Calculated properties

Fe$_2$CuNaS$_4$ in Cm was studied in DFT-r2SCAN, where its E$_f$ equals -0.7 eV atom⁻¹.
Within DFT-PBE, Ca2BN5 in R-3m is found to have an E$_f$ of -0.7 eV atom⁻¹.
Within DFT-r2SCAN, PdCd4 in Im-3m is found to have an E$_f$ of -0.2 eV atom⁻¹.
Within DFT-r2SCAN, GaCuCr in P6$_3$/mmc is found to have an E$_f$ of -0.1 eV atom⁻¹.
half-Heusler PtScSb in F$\bar{4}$3m was studied in r2SCAN+rVV10, where its E$_f$ equals -1.3 eV atom⁻¹.
Within r2SCAN+rVV10, PbCa$_2$O$_4$ in Pbam is found to have an E$_f$ of -2.4 eV atom⁻¹.
Within r2SCAN+U, Mn$_7$O$_6$F$_2$ in Cm is found to have an E$_f$ of -2.1 eV atom⁻¹.
In experiments on VO (face-centred cubic, Fm-3m), the formation enthalpy is -431.8 kJ/mol (298 K). VO in P3m1 was studied in r2SCAN+U, where its E$_f$ equals -2.1 eV atom⁻¹.
Within DFT-PBE, CuYBaSe$_3$ in Cmcm is found to have an E$_f$ of -1.6 eV atom⁻¹.
In the lab, VOCl2 (Immm) shows a formation enthalpy of -165 kcal/mol (298 K). Within r2SCAN+U+rVV10, VOCl$_2$ in C2/c is found to have an E$_f$ of -1.8 eV atom⁻¹.
Ga$_3$Ni$_2$Ca in Cmcm was studied in DFT-r2SCAN, where its E$_f$ equals -0.5 eV atom⁻¹.
Within DFT-r2SCAN, MnVSrB$_6$ in Imm2 (no spin) is found to have an E$_f$ of -0.4 eV atom⁻¹.
Experimentally, FeSO4·H2O (C2/c) has a formation enthalpy of -297.3 kcal/mol for FeSO4(H2O), or -1.432 eV/atom (szomolnokite). Within r2SCAN+U, szomolnokite (FeSO4·H2O) in C2/c is found to have an E$_f$ of -1.5 eV atom⁻¹.
Within DFT-r2SCAN, anduoite (RuAs$_2$) is found to have an E$_f$ of -0.5 eV atom⁻¹.
In the lab, Rb2O (Fm-3m) shows a formation enthalpy of -78.9 kcal/mol (marked doubtful in source). Rb$_2$O in Fd$\bar{3}$m was studied in r2SCAN+rVV10, where its E$_f$ equals -1.0 eV atom⁻¹.
Within DFT-HSE06, Li$_4$NF in R$\bar{3}$m is found to have an E$_f$ of -1.2 eV atom⁻¹.